| crystal | case | method | remark | trap energy ET − EV for the 0/-1 transition, with respect to the Si0.5Ge0.5 valence band [eV] |
|---|---|---|---|---|
| Si vacancy near the SiO2/relaxed Si0.5Ge0.5(001) interface | at a depth of 4.9 Å in the Si0.5Ge0.5 from interface 2, with 2 Ge + 2 Si as nearest neighbors | HISS | one site in one model; a metastable level in HSE06; a nearby site is lower; a lower state of another sort isn't counted; the same calculation in HSE06 missed its lab check | 0.72 |